Calculated properties

formula, case, theory, remark, harmonic wavenumber [cm-1]
low-cristobalite SiO2(101) (single-silanol coverage: 4.9 nm⁻²), "band of the umbrella of CH3 bonded to O (one mode per cell) at the reacting site after the step O-H* + Hf(MeCp)2Me(OMe) → O-Hf(MeCp)Me(OMe)* + MeCpH, 1.6 nm² cell", rev-vdW-DF2, such values missed their lab check in r2SCAN+rVV10; the product may have lower forms, 1423